First-principles data

Task: estimate the ωB97M-V//ωB97X-D3(BJ) result for gaseous Fe(CO)3(PF3)⁺ (doublet, cation of: tricarbonyl(trifluorophosphine)iron) (remark: a ground state's spin is unsure).
Answer: E_elec(S = 3/2) − E_elec(S = 1/2) -0.05 eV